{"formula": "MoSi₂", "sg": "I4/mmm, No. 139", "case": "freestanding 1.17-nm-thick (001)-oriented thin film, atomic layers: 9, termination: Si on Mo (both surfaces), as-cut outer layer spacing: 1.29 Å, adsorbate: N (ordered, top surface), coverage: 9.7 atoms/nm²", "xc": "r²SCAN", "remark": "not checked against measurements", "E_ads per N atom (vs. ½ N₂, negative = exothermic, ZPE excluded) [eV]": -0.63}
{"formula": "W", "sg": "Im3̄m, No. 229", "case": "freestanding 1.12-nm-thick (110)-oriented thin film, 5 layers of atoms, upper face decorated with ordered nitrogen adatoms at an areal density of 7 nm⁻²", "xc": "RPBE on rescaled r2SCAN geometries", "remark": "not checked against measurements", "E_ads per N atom (vs. ½ N₂, negative = exothermic, ZPE excluded) [eV]": -1.36}